When orthorhombic AsLa6P4 (Cmcm, No. 63) is calculated with r²SCAN+rVV10, the lanthanum 5d occupation number per atom is 2.0, the lanthanum 4f occupation number per atom is 0.1, the occupied La 4f band centre relative to E_F is -2.12 eV, the arsenic 4s occupation number per atom is 1.6, the occupied As 4s band centre relative to E_F is -10.57 eV and the arsenic 4p occupation number per atom is 3.9.
We ran r2SCAN on orthorhombic Ga2PdPt5 (Pbam, No. 55) and found that its palladium 4d occupation number per atom is 9.2, its occupied Pd 4d band centre relative to E_F is -3.08 eV, its platinum 5d occupation number per atom is 8.9, its occupied Pt 5d band centre relative to E_F is -3.34 eV, its gallium 4s occupation number per atom is 1.3 and its occupied Ga 4s band centre relative to E_F is -6.57 eV.